First-principles data

| Crystal | Symmetry | System | Theory | Result |
|---|---|---|---|---|
| Zr₃YNaCs₈As₈ | P222 | - | r²SCAN | magnetic moment per atom 0.0 Bohr magnetons per atom |
| Nb₃La₃Ca₂O₁₄ | P1 | - | HSE06 | computed band gap 4.8 eV |
| Rh3InBi2 | P63/mcm | (11-22) surface | r2SCAN+rVV10 | surface energy per unit area 1.0 J/m^2 |
| Ti3W | P63/mmc | - | r²SCAN | magnetic moment per atom 0.0 Bohr magnetons per atom |